compound  space group  system  functional  remark  magnetic moment [μB per atom]  observed
D019 Ni3In  -  antiferromagnetic order between adjacent (0001) planes  r2SCAN  -  0.2  -
RuCrCoGa  F-43m  -  PBEsol  -  0.5  -
LaCoZn6  P4/mmm  -  HSE03  not the ground state; doubtful  0.3  -
TaMnNi5Rh  Pmmm  +1.6% uniaxial strain along [010], other dimensions held  r2SCAN  -  0.7  -
Sr2ScRuO6  P-1  in the Sr2LaRuO6 lattice  WC  -  0.3  -
PbCrF6  R-3  -  HSE06  -  0.2  -
Fe4CoIn2  R-3m  -  PBEsol  -  1.4  -
MgTaCo4Ga2  P4/mmm  +2.25% uniaxial strain along [110]  r2SCAN  -  0.2  -
MnPd11  Immm  +0.8% isotropic strain within the (001) plane  r2SCAN  not the ground state  0.7  -
Mg3HfTi2Ag6  Cmmm  -  SCAN  -  0.3  -
Co4Pt3Mn2  C2/m  -  optPBE-vdW  -  1.5  -
Ni3Co  P6_3/mmc  +2.4% isotropic strain within the (0001) plane  MS-B86bl  doubtful: the cells may be in different spin or electronic states, so their differences needn't come from the stated change  1.0  unstrained Ni3Co (Fm-3m): saturation moment per atom 0.9 μB (extrapolated to 0 K and infinite field, magnetic induction)
Co2IrNi3Ga2  P-4m2  +0.75% biaxial strain in the (001) plane  AM05  -  0.5  -
Pt2CoAl2  I4/mmm  -  HSE06  -  0.5  -
Hf2Co6C  Fm-3m  antiferromagnetic order between adjacent (111) planes  PBEsol  -  0.0  -
Co3Ag3Sn2  P-4m2  -  PBEsol  -  0.1  -
MnPt2Cd  P4/mmm  -  HISS  -  0.0  -
CaFeSb2  P4/nmm  -  MS-B86bl  -  0.0  -
PbFe2F6  P-31m  -  WC  -  0.9  -
Ba2Mg4CoPt  Amm2  Amm2 ordering, 67% unlike pairs  PBEsol  -  0.0  -
Fe4PtNi  P6/mmm  +1% isotropic strain within the (0001) plane  LDA  -  1.4  -
CrFe5Zn2  I4/mmm  -  rVV10  doubtful  0.7  -
VTe  Cmcm  (001) biaxial strain, ε∥ = +2%, ε⊥ = 0  PBEsol+U  -  0.0  -
CoPd2Pt4  R3m  -  SOGGA  -  0.4  -
CmPd3  Pm-3m  +3% axial strain in the [110] direction  PBEsol+SOC  -  0.0  -
Ru5Co2Ni5  C2/m  -  r2SCAN  -  0.6  -
Cu3Au-type MnPt3  -  ↑↑↓↓ spin order  r2SCAN  -  0.0  MnPt3 (Cu3Au type, Pm-3m): saturation moment per atom 1.03 μB (77 K)
FePt2Zn  P4/mmm  -  N12  -  0.8  -
ordered FeRu2In0.5Ga0.5  P4/mmm  -  LDA  -  0.7  -
CaCrO2  P4/mmm  on the lattice of CaCuO2  r2SCAN-L  -  0.7  -
Co3Pt2Pd2Ni  P-4m2  -  revTPSS  -  1.0  -
Rb2MnF4  Fmmm  -  LDA  -  0.0  -